crystal, case, functional, remark, result
Zn(C2H5)2 on (CH3)3CN-precovered Mo(110) (2.9 (CH3)3CN/nm²), 1.75 nm² surface supercell, optB88-vdW//rev-vdW-DF2, "the same calculation in rev-vdW-DF2 missed its lab check on clean surfaces; an adsorbed state may be short-lived; only a state on top of the layer, and a chemisorbed one may have been missed; it may split as it lands", ΔE_ads (negative for stable adsorption) -0.56 eV
Ir(100) with adsorbed cyclo-C(CH2CH3)CH2CH2CH2CH, -, r2SCAN+rVV10//rev-vdW-DF2, the same calculation in rev-vdW-DF2 missed its lab check, ΔE_ads (negative for stable adsorption) -2.16 eV; energy of formation from CH4(g) and H2(g) 4.50 eV
Ru(cod)(CO)3 adsorbed on Ru(0001) precovered with 1.3 cod per nm², "1.59 nm² cell, cod: 1,5-cyclooctadiene", RPBE//rev-vdW-DF2, the same calculation in rev-vdW-DF2 missed its lab check on clean surfaces; an adsorbed state may be short-lived, ΔE_ads (negative for stable adsorption) -1.00 eV